Compound & Space group & Case & Functional & Result & lab value \\
\hline
rhombohedral RbScSiO$_{4}$ & R$\bar{3}$, #148 & - & r2SCAN meta-GGA & r2SCAN electronic dielectric constant 2.82 & - \\
rhombohedral Cs$_{2}$K$_{3}$AgAs$_{2}$ & R$\bar{3}$m, #166 & - & r²SCAN+rVV10 & atomic volume 34.4 Å^3/atom & - \\
tetragonal CsAgCl$_{3}$ & I4/mcm, #140 & - & r²SCAN+rVV10 & ΔH$_{f}$ -1.41 eV atom⁻¹ & - \\
hexagonal YPd$_{2}$Al$_{3}$ & P6/mmm, #191 & - & r2SCAN meta-GGA & atomic volume 17.4 Å^3/atom & - \\
YPS & P21/m & - & r2SCAN meta-GGA & G-modulus 56 GPa; E 138 GPa & - \\
ZrCCl8 & P-1 & no spin & r²SCAN+rVV10 & atomic volume 26.2 Å^3/atom & - \\
tetragonal FrBaSb & P4/nmm, #129 & - & HSE06 hybrid DFT & theoretical E$_{g}$ (direct) 1.41 eV & - \\
defect chalcopyrite CdGa$_{2}$S$_{4}$ & - & - & GGA-PBE & crystallographic density D$_{x}$ 3.82 g cm⁻³; formation energy with respect to competing phases -27 meV atom⁻¹; cohesive energy 3.30 eV atom⁻¹ & density 4.03 g/cm³ (defect chalcopyrite) \\
orthorhombic Li$_{2}$Hg$_{2}$S$_{3}$ & Fmm2, #42 & - & r2SCAN meta-GGA & atomic volume 23.9 Å^3/atom & - \\
Ru5B2P & I4/mcm & - & r2SCAN meta-GGA & net magnetic moment μ 0.00 μ_B/atom & - \\
trigonal BaReO$_{3}$Cl$_{3}$ & P31c, #159 & - & a learned potential, harmonic, on a structure that the potential relaxed and DFT didn't & wavenumber of the lowest-lying q = 0 optical phonon computed with an ML potential (negative for an unstable mode) 36 1/cm; highest Γ-point phonon frequency without LO-TO splitting (machine-learning potential) 962 1/cm; MLIP-predicted frequency of the softest cell-doubling mode (negative for an unstable mode) 18 1/cm; MLIP minimum phonon frequency ω$_{min}$ (negative if imaginary, otherwise 0) 0 1/cm; MLIP maximum phonon frequency 962 1/cm; average phonon frequency from a machine-learning interatomic potential 279 1/cm & - \\
rhombohedral ZrIBr & R3m, #160 & - & r²SCAN+rVV10 & crystallographic density D$_{x}$ 5.92 g cm⁻³; formation energy with respect to competing phases 38 meV atom⁻¹; cohesive energy 4.22 eV atom⁻¹ & - \\